First-principles data

## pyrochlore V2Er2O7
r2SCAN+U results
local magnetic moment on V excluding 4f moments: 0.84 μB

## triclinic NpRhPr2O8 (space group P-1)
DFT (r2SCAN) results
local magnetic moment on Rh excluding 4f moments: 0.52 μB
local magnetic moment on Np excluding 4f moments: -1.01 μB

## Rb2Pm2PaSe6 (space group C2/m)
r2SCAN+rVV10 results
local magnetic moment on Pa excluding 4f moments: 0.96 μB

## rhombohedral Co12NdB6 (space group R-3m)
DFT (r2SCAN) results
local magnetic moment on Nd excluding 4f moments: -0.09 μB
local magnetic moment on B excluding 4f moments: -0.07 μB

## trigonal MnSmCsBr6 (space group P312)
r2SCAN+U+rVV10 results
local magnetic moment on Mn excluding 4f moments: 4.57 μB

## tetragonal CdFe13Pr6 (space group I4/mcm)
DFT (r2SCAN) results
local magnetic moment on Cd excluding 4f moments: 0.13 μB

## Dy3Ru4Al12 (space group P63/mmc)
DFT (r2SCAN) results
local magnetic moment on Dy excluding 4f moments: 0.05 μB

## CsHoMnCl6 (space group P312)
r2SCAN+U+rVV10 results
local magnetic moment on Mn excluding 4f moments: 4.50 μB

## Sr3Sm2PuN6 (space group C2/m)
DFT (r2SCAN) results
local magnetic moment on Pu excluding 4f moments: 2.43 μB

## tetragonal CrTmO4 (space group I4_122)
r2SCAN+U results
local magnetic moment on Cr excluding 4f moments: 0.81 μB

## hexagonal Co11Dy3B4 (space group P6/mmm)
DFT (r2SCAN) results
local magnetic moment on B excluding 4f moments: -0.03 μB

## TbScSb (space group P4/nmm)
r2SCAN+rVV10 results
local magnetic moment on Sc excluding 4f moments: 0.27 μB